Calculated properties

Formula  Space group  Case  Method  Remark  Result
Si(110), with one H on each top Si atom  -  intact adsorbed RuO4, coverage 0.80 per nm²  r2SCAN on r2SCAN+rVV10 geometries  at best metastable, as a reacted form is lower; a bond of the surface opens  change in the vacuum energy level from the adsorbate-free to the adsorbate-covered surface 0.50 eV
clean (100)-oriented TiN surface  -  surface N atom (bonded to 5 Ti, and to W of the adsorbate; level with the adsorbate-free surface's top heavy atom) beside the adsorbed product of the step WCl5 → WCl4* + Cl*, coverage 0.86 per nm²  PBEsol ΔSCF on r2SCAN+rVV10 geometries  its lab check passed, but had no case like this; may be in another magnetic state; the product may have lower forms  E_B(N 1s) (E_F = 0, calibrated to one experimental line) 398.22 eV; E_B(N 1s) − E_B(substrate N 1s) 0.79 eV
polar orthorhombic hafnium oxide  Pca2_1, orthorhombic  point defect W_{Hf}, charge 0, spin 1, about C1 symmetry, nucleus: Hf with 7 O at 2.03 to 2.27 Å, 3.39 Å from the atom with the most spin  HSE06 hybrid DFT  hardly checked against measurements for such a metal; the electron may be partly the host's own; the isotropic part lacks core polarization  principal component of A(¹⁷⁷Hf) with the smallest absolute value 6.01 MHz; intermediate-magnitude principal value of the ¹⁷⁷Hf hyperfine tensor 6.34 MHz; ¹⁷⁷Hf principal hyperfine coupling constant (largest in magnitude) 6.97 MHz
corundum (alumina)  -  Mg_{Al}-Cu_{i} pair, charge +1, spin 1/2, about C1 symmetry, nucleus: Al with 6 O at 1.82 to 1.98 Å and 1 Cu at 2.26 Å, 2.26 Å from the atom with the most spin  PBEsol on HSE06 geometries  the isotropic part lacks core polarization  isotropic hyperfine parameter a for ²⁷Al -5.35 MHz; ²⁷Al dipolar hyperfine coupling b (A_∥ = a_iso + 2b) 0.77 MHz
the reaction Zr(CH3CH(CH2)CH3)Cl3* + H* → ZrCl3* + CH3CH(CH3)CH3* on Al-terminated D023-ZrAl3(110)  -  -  rev-vdW-DF2  this method puts whole depositions too far uphill  reaction energy for separately adsorbed reactants and products 0.19 eV
bare Cu(111)  -  band of the Ru-O stretch of O bonded to Ru (one mode per cell) at the reacting site after the step RuO4 → RuO3* + O*, 0.9 nm² cell  GGA-PBEsol  such values missed their lab check in r2SCAN+rVV10; the product may have lower forms  harm. freq. 947 cm^-1
an O vacancy with added NH near the interface of amorphous Al2O3 on amorphous InGaZnO4  -  0.2 Å into the amorphous InGaZnO4 from interface 1  HISS  one site in one model; shallow levels aren't counted; the passivant doesn't stay bonded at the defect; the defect moves or rebonds away from this site; includes a wider rearrangement of the stack; a more oxidized form may be more stable  stable charge state at the VBM of amorphous InGaZnO4 6 e
Zn2SnO4 (P4122) with 12.5% of the Sn sites occupied by Ta (1.5×10²¹ cm⁻³)  -  periodic array of neutral dopants, at the undoped r2SCAN lattice, no spin-orbit coupling  TASK on r2SCAN geometries  the same calculation in HSE06 missed its lab check  m*_opt ∥ c (undoped host, rigid bands, same n) 0.482 m_e; optical effective mass normal to c of the undoped host at the same electron density in the rigid-band approximation 0.489 m_e
NbF5 + GeH3 → NbF4 + GeH3F (abstraction, gas phase)  -  -  PBE0-D3(BJ)//ωB97X-D3(BJ)  the same calculation in ωB97M-V missed its lab check on transition metals' reaction enthalpies  ΔH_rxn at 298 K -11.9 kJ mol⁻¹
an O vacancy holding one H in amorphous InGaZnO4 of low density (4.75 g/cm³)  -  mean over sites  HSE06 + transition-state theory with r2SCAN prefactors  a learned potential made the glass; not checked against measurements  log10 hopping rate [s⁻¹], easiest (lowest-E_a) H hop among metals, charge +1, 100 °C -6.8; log10 hopping rate [s⁻¹], easiest (lowest-E_a) H hop among metals, charge +1, 250 °C -0.9
shorted capacitor of tetragonal (P42/nmc) Hf0.5Zr0.5O2 (100) between RuAl(110) electrodes  -  8 cation planes thick, ordered alloy, clamped to the polar phase's lattice, pseudocubic indices, fourfold axis in the plane along the polar phase's long axis, CsCl-type RuAl strained to fit the film, abrupt single-domain model  LDA on r2SCAN+rVV10 geometries  not checked against measurements  energy difference ΔE with respect to the equivalent polar-film capacitor 49 meV per formula unit; energy relative to the polar capacitor attributable to the two interfaces plus the field -0.08 J/m²
amorphous In-Ga-Zn-O (In:Ga:Zn = 2:1:3)  -  Zn atom (bonded to 5 O; to 4 O without the defect; 3.81 Å from the defect) at an O vacancy holding one H (charge +1; as H on metal; the missing O was bonded to 1 In and 2 Zn; nearest metals Zn at 1.8 Å, In at 2.0 Å, Zn at 2.6 Å, Zn at 3.4 Å and Zn at 3.4 Å)  r2SCAN meta-GGA  not checked against measurements; a learned potential made the glass; without the cell's charged background, about 0.2 eV higher per unit of positive charge; with the core hole its sign may differ  initial-state Zn 1s core-level binding energy shift relative to the Zn average in the defect-free film -0.33 eV; initial-state Zn 1s core-level shift (CLS) from the same atom's binding energy in the pristine structure 0.07 eV
cyclo[CCCHCHCHCH] adsorbed on Si-terminated tetragonal WSi2(112) precovered with 14.5 Si per nm²  -  1.24 nm² cell  RPBE//rev-vdW-DF2  the same calculation in rev-vdW-DF2 missed its lab check on clean surfaces; the surface itself rearranges; an adsorbed state may be short-lived; the search may have missed a lower arrangement of the layer  formation energy relative to CH4(g) and H2(g) 6.95 eV; weakening of adsorption relative to the clean surface (positive if weaker) -0.79 eV
amorphous In-Ga-Zn-O (In:Ga:Zn = 3:2:1)  -  O atom (bonded to 1 In and 2 Ga at 1.83 to 2.11 Å), defect-free, quenched sample 5  r2SCAN meta-GGA  such values missed their lab check; a learned potential made the glass  NQCC C_Q for ¹⁷O 4.85 MHz; η_Q 0.47
N diffusion along the (11-22)[1-100] symmetric tilt grain boundary in hcp Ru  -  -  r2SCAN meta-GGA  this method missed its lab check  energy of N in the substitutional position above its ground-state configuration there 1.42 eV; excess energy of N on an interstitial site over the most favorable N configuration there 0.00 eV
a-GaZnO (Ga:Zn = 2:1)  -  O atom (of a hydroxyl; neighbours Ga at 1.86 Å (which has 4 O), Ga at 2.00 Å (5 O); H at 0.979 Å; 0.98 Å from the defect) at interstitial H (charge -1; as a hydroxyl; nearest metals Ga at 2.4 Å, Ga at 2.6 Å, Ga at 2.9 Å, Zn at 3.0 Å and Ga at 3.1 Å)  r2SCAN meta-GGA  such values missed their lab check; a learned potential made the glass; metals trap two of the electrons  NQCC C_Q for ¹⁷O 7.59 MHz; η_Q 0.64